Calculated properties

cubic Al1 Ir1 Pd1 Zr1 in F$\bar{4}$3m by r2SCAN meta-GGA → D(E) averaged from about 0.4 eV below to about 0.4 eV above E$_{F}$ 0.542 states/eV per atom
rhombohedral C1 Hf3 N4 Zr2 in R3m, neutral vacancy on the Zr sublattice ($\mathrm{V_{Zr}}$) (site 1 of 2), 30-atom cell, μ$_{i}$ = μ$_{i}$(pure element) by r2SCAN+SOC (remark: doubtful: it includes the strain energy of another functional's geometry) → defect formation enthalpy ΔH$_{f}$ 2.54 eV